Computed values

crystal	symmetry	system	functional	remark	principal ¹⁴N hyperfine value (smallest in size) [MHz]	principal ¹⁴N hyperfine value (middle in size) [MHz]	principal ¹⁴N hyperfine value (largest in size) [MHz]	core-polarization part of the isotropic ¹⁴N hyperfine coupling [MHz]
beta-Si3N4	P63/m	Y on Si's site, charge -2, spin 1/2, about Cs symmetry, nucleus: N with 3 Si at 1.71 to 1.76 Å, 3.25 Å from the atom with the most spin	hybrid DFT (HSE06)	this charge is never the stable one	47.4	47.6	53.6	-0.92
aluminum nitride	-	V(N)–O(N) complex, charge +1, spin 1/2, about Cs symmetry, nucleus: N with 4 Al at 1.87 to 1.90 Å, 3.68 Å from the atom with the most spin, mean of 2 alike	hybrid DFT (HSE06)	-	7.08	7.16	10.7	-0.96
sinoite (disilicon dinitride oxide)	-	V(N)–C(N) complex, charge -1, spin 1/2, about C1 symmetry, nucleus: N with 3 Si at 1.69 to 1.74 Å, 1.72 Å from the atom with the most spin	hybrid DFT (HSE06)	-	14.2	14.5	19.4	-1.17